First-principles data

Crystal, Symmetry, System, Theory, Remark, Result
"adsorbed OH on tetragonal WSi2(112) (Si termination, 14.5 O/nm² preadsorbed)", -, in-plane cell area 1.24 nm², optB88-vdW//rev-vdW-DF2, "the same calculation in rev-vdW-DF2 missed its lab check on clean surfaces; the surface itself rearranges; the layer rearranges into a higher form than its reference, and a lower one may exist; the layer has a lower arrangement that the search missed; may include a further rebuilding of the surface", formation energy with H2O(g) and H2(g) as reference states -1.96 eV; adsorption energy penalty vs. the clean surface (positive = weaker binding) -0.51 eV
a shorted capacitor of wurtzite Al0.67Sc0.33N (0001) between Ti-ended TiN(111) electrodes, -, "8 cation planes thick, ordered alloy with zigzag chains of the rarer cation, rock-salt TiN strained to fit the film, abrupt single-domain model, with Ta in place of the metal of the electrode's first plane at its top interface, polarized toward the top interface", RPBE on r2SCAN+rVV10 geometries, not checked against measurements; the electrode is strained by up to 5.6%, out-of-plane internal field E_int in the film (positive if parallel to the polarization) 4.8 MV/cm
α-cristobalite SiO2(101) with 4.9 Q³ silanols/nm², -, "C atom (in a molecule with no bond to the surface; bonded to H, 2 C and Ir; C-C 1.43 Å, C-Ir 2.27 Å; one of 4 alike) of intact adsorbed (1,5-cyclooctadiene)(ethylcyclopentadienyl)iridium, adsorbed at an areal density of 0.61/nm²", r2SCAN ΔSCF on r2SCAN+rVV10 geometries, not checked against measurements, "core-level C 1s binding-energy shift (relative to C bonded to H, 2 C and Ir in gaseous Ir(EtCp)(cod), a mean over 4 such atoms) 0.14 eV; initial-state part of the C 1s shift (relative to C bonded to H, 2 C and Ir in gaseous Ir(EtCp)(cod), a mean over 4 such atoms) 0.77 eV; final-state (screening) part of the C 1s shift (relative to C bonded to H, 2 C and Ir in gaseous Ir(EtCp)(cod), a mean over 4 such atoms) -0.63 eV"
pristine bixbyite In2O3(111), -, "band of the In-O stretch of O bonded to Hf and three In (mixed with the In-O stretch of O bonded to Hf and two In; symmetric Hf-Cl stretch of Cl bonded to Hf; one mode per cell) at the reacting site after the step HfCl4 → HfCl3* + Cl*, in-plane cell area of 1.8 nm²", rev-vdW-DF2, "such values missed their lab check in r2SCAN+rVV10; the product may have lower forms; less sure, as it couples to atoms that were held", harmonic vibrational wavenumber ν̃ 362 cm^-1
gaseous Zn(NH2), -, name: amidozinc, binary-encounter-Bethe (BEB) theory on G0W0 levels//ωB97X-D3(BJ), not checked against measurements, total ionisation cross section σ_ion for 50 eV electrons 5.86 Å²; total ionisation cross section σ_ion for 70 eV electrons 6.24 Å²; total ionisation cross section σ_ion for 100 eV electrons 6.22 Å²; total ionisation cross section σ_ion for 200 eV electrons 5.36 Å²; total ionisation cross section σ_ion for 500 eV electrons 3.55 Å²; total ionisation cross section σ_ion for 1000 eV electrons 2.30 Å²
cubic zinc-blende AlN with 16.7% of the cations substituted by Be and 16.7% by Ti, -, "relaxed lattice parameters and positions (zero stress), one Al32Be8Ti8N48 SQS, no configurational averaging", r2SCAN, not checked against measurements, unit-cell dimension a 4.353 Å
ZnInGaO4, R3m, "Mn on In's site, ordered model, charge +1, 3 unpaired electrons, no free-carrier scattering, 1e20 defects/cm³, averaged over directions", r2SCAN + T-matrix and Boltzmann transport, "this method missed its lab check on dopants that give free carriers; leaves out scattering by the defect's spin or reorientation; the change in the bonds probably reaches beyond the atoms calculated; the real, disordered material conducts heat much less well", lattice thermal conductivity at 300 K with defect scattering from the mass difference only 23.0 W/(m K)
Mn-for-Ti substitutional defect at the coincidence heterointerface between C54 TiSi2(001) and two stacked graphene sheets, -, "most stable site, one solute atom per 0.59 nm², matched at 1:4 surface cells, rotated by 0.1°, graphene strained by -2.8% and -3.4%, with a the shortest axis and c the longest", r2SCAN+rVV10, "an idealized interface, with no sites tried inside the graphene", shortest Mn–Si interatomic distance involving the solute 2.36 Å; shortest Mn–Ti interatomic distance involving the solute 3.03 Å; Bader charge of solute Mn 0.29 e; Hirshfeld-projected local moment on the Mn impurity atom 2.58 μ_B; Voronoi volume of the Mn solute 15.2 Å^3
adsorbed bismuth cluster of 3 atoms on clean ZrN(100), -, no reaction with the surface, r2SCAN+rVV10, this method missed its lab check; the program warned about an electronic state, flat-lying to heaped or upright conversion energy 1.24 eV
GaN (gallium nitride), -, "Li at the Ga position adjacent to a N monovacancy, charge 0, spin 1/2, about Cs symmetry, nucleus: Ga with 4 N at 1.93 to 1.98 Å, 6.21 Å from the atom with the most spin", r2SCAN on HSE06 geometries, this charge is never the stable one, ⁶⁹Ga quadrupolar coupling constant CQ 9.38 MHz; ∫(ρ↑ − ρ↓) dV over the atom's Voronoi cell 0.003 electrons
Pd in place of one Si atom 0.4 Å below the Si-terminated NbSi2(10-12) surface, -, -, RPBE on rescaled rev-vdW-DF2 geometries, the same calculation in rev-vdW-DF2 missed its lab check on pure metals, substitution energy of Pd for Si relative to bulk Pd and bulk Si 0.44 eV; segregation energy relative to the equivalent site 4.1 Å below the surface (negative if this site is favored) -0.96 eV
a single Cu adatom at a B step (with a triangular microfacet) of Os(0001), -, -, transition-state theory on RPBE with r2SCAN+rVV10's prefactor, "the same calculation in r2SCAN+rVV10 missed its lab check on barriers; only a scale, as the barrier is under 3 kT", terrace hopping rate per path at 400 °C 2.2e+11 s⁻¹
gaseous As(tBu)Cl2, -, name: (tert-butyl)dichloroarsine, binary-encounter-Bethe (BEB) theory on G0W0 levels//ωB97X-D3(BJ), not checked against measurements, total ionisation cross section σ_ion for 10 eV electrons 0.0816 Å²; total ionisation cross section σ_ion for 12 eV electrons 0.631 Å²; total ionisation cross section σ_ion for 15 eV electrons 3.20 Å²; total ionisation cross section σ_ion for 20 eV electrons 8.51 Å²; total ionisation cross section σ_ion for 30 eV electrons 15.9 Å²; total ionisation cross section σ_ion for 50 eV electrons 21.5 Å²
Si3N4 on Si(111), -, N atom (bonded to 1 H at 1.01 Å and 2 Si at 1.69 to 1.73 Å; 3.2 Å from the defect's centre; 5.0 Å into the amorphous Si3N4 from the other interface) at an N vacancy (charge 0; spin moment 1 μB; 4.2 Å into the amorphous Si3N4 from the interface) in a stack, PBEsol ΔSCF on HSE06 geometries, atoms' shifts narrowly missed their lab check; one small model of the interface; atoms move off their sites, "N 1s binding-energy shift excluding final-state screening, vs. the same atom with no defect -1.98 eV; final-state contribution to the N 1s core-level shift relative to the same atom without the defect 0.09 eV"
HfZrO4 (hafnium zirconium oxide), "Pc, no. 7", "Rh at the Hf position, polar orthorhombic phase, Hf and Zr in alternate (001) planes, charge -2, spin 1/2, about C1 symmetry, nucleus: O with 2 Zr at 1.96 to 2.05 Å and 1 Rh at 2.26 Å, 2.26 Å from the atom with the most spin", HSE06, -, p-orbital spin population in the atom's PAW sphere 0.068 electrons
monoclinic ZrO2, -, "F at the O position adjacent to Y at the Zr position, charge -1, spin 1/2, on the O site with 3 Zr at a mean 2.09 Å, about C1 symmetry, nucleus: Zr with 7 O at 2.05 to 2.29 Å, 5.71 Å from the atom with the most spin", PBEsol on HSE06 geometries, -, ∫(ρ↑ − ρ↓) dV over the atom's Voronoi cell 0.014 electrons
"hydroxylated monoclinic HfO2(-111), with 2.3 terminal OH and 2.3 bridging OH per nm²", -, "surface O atom (bonded to Hf, and to Zr of the adsorbate; 0.1 Å above the adsorbate-free surface's top heavy atom) beside the adsorbed product of the step O-H* + O-Zr(OH)3* → (O)2Zr(OH)2* + H2O (earlier: ZrCl4 binds at O-H and loses Cl as HCl, then H2O replaces the grafted group's Cl with OH, releasing HCl (three times)), coverage 0.76 per nm²", r2SCAN ΔSCF on r2SCAN+rVV10 geometries, "its lab check passed, but had no case like this; the product may have lower forms", "O 1s binding energy (referenced to the vacuum level of the adsorbate-free surface, calibrated to one measured line) 535.04 eV; XPS chemical shift of O 1s from the substrate component -0.17 eV; initial-state contribution to the O 1s core-level shift relative to the substrate peak -0.32 eV; final-state (screening) contribution to the O 1s binding energy shift from the substrate line 0.15 eV"
vapor-phase conversion of RhCl3 and GeH4 into RhHCl2 and GeH3Cl by exchange of ligands, -, -, transition-state theory with Eckart tunneling on CCSD(T)//ωB97X-D3(BJ), "not checked against measurements; in ωB97M-V at 300 °C it's limited by collisions, so only an upper bound; a ground state's spin is unsure; needs a change of spin, so may be far slower; another path, which needs no crossing of spins, may set the rate; overstated, as the saddle lies below the reactants; its basis overbinds saddles with such heavy atoms, so the barrier is probably too low", log10 of the HPL rate coefficient (cm³ molecule⁻¹ s⁻¹) on the triplet PES at 100 °C -9.5; log10 of the HPL rate coefficient (cm³ molecule⁻¹ s⁻¹) on the triplet PES at 200 °C -9.5; log10 of the HPL rate coefficient (cm³ molecule⁻¹ s⁻¹) on the triplet PES at 300 °C -9.5; log10 of the HPL rate coefficient (cm³ molecule⁻¹ s⁻¹) on the triplet PES at 400 °C -9.6
2H-MoS2, P63/mmc, "C on S's site next to P on S's site, 2H polytype, at the measured lattice, charge -1, C3v symmetry, local vibrational mode: the highest of 2, 2-fold degenerate", r2SCAN, -, ω_harm 706 cm^-1; harmonic mode frequency computed with fewer finite displacements for comparison across exchange-correlation functionals 709 cm^-1; harmonic vibrational wavenumber after ¹²C → ¹³C isotopic substitution of the defect's C 681 cm^-1
"Ni-doped Ru(10-11) (one substitutional dopant, site 2.3 Å below the surface)", -, -, BEEF-vdW on rescaled rev-vdW-DF2 geometries, the same calculation in rev-vdW-DF2 missed its lab check on pure metals, substitutional formation energy referenced to ferromagnetic solid Ni and to solid Ru 0.53 eV; segregation energy relative to the equivalent site 4.4 Å below the surface (negative if this site is favored) 0.16 eV
amorphous GaZnO_x (Ga/Zn = 1/2), -, "Zn atom (bonded to 4 O; 3.00 Å from the defect) at interstitial H (charge +1; as a hydroxyl; nearest metals Ga at 2.5 Å, Zn at 2.6 Å, Zn at 2.7 Å, Ga at 2.8 Å and Zn at 3.0 Å)", r2SCAN, "not checked against measurements; a learned potential made the glass; includes a lasting rearrangement of the glass; without the cell's charged background, about 0.2 eV higher per unit of positive charge; with the core hole its sign may differ", initial-state Zn 1s core-level shift (CLS) from the mean Zn binding energy in the defect-free film 0.14 eV; initial-state chemical shift of the Zn 1s XPS binding energy from the same atom's defect-free value 0.17 eV
stibnite Sb2S3, "Pnma, no. 62", "Hf at the Sb position, at the 4c position, 5 × S at ⟨d⟩ = 2.70 Å, Δμ = 0 for every species exchanged, relative to its elemental phase", HSE06, a hybrid suits this metal reservoir poorly; not checked against measurements, defect formation energy E^f for a mid-gap Fermi level -3.87 eV; thermodynamically stable charge state at EF = E_VBM + Eg/2 1 e; defect formation energy at the valence band maximum (q = +1) -4.79 eV; defect formation energy at the valence band maximum (q = -1) -1.88 eV
CaO bulk phase, Fm-3m, etch reaction CaO(s) + 2 HCl(g) + 2 CO(g) → CaCl2(CO)2(g) + H2O(g), RPBE//r2SCAN+rVV10, only r2SCAN+rVV10 has a lab check's verdict, ΔE_overall per atom removed -0.49 eV
outward diffusion of F at the Al-terminated NiAl(100) surface, -, "1.5 F atoms/nm², from its most stable site 2.15 to 4.3 Å deep to that up to 2.15 Å deep", rev-vdW-DF2 + harmonic transition-state theory, not checked against measurements, decimal logarithm of the rate constant k in reciprocal seconds at 200 °C 11.7; decimal logarithm of the rate constant k in reciprocal seconds at 300 °C 11.9; decimal logarithm of the rate constant k in reciprocal seconds at 400 °C 12.0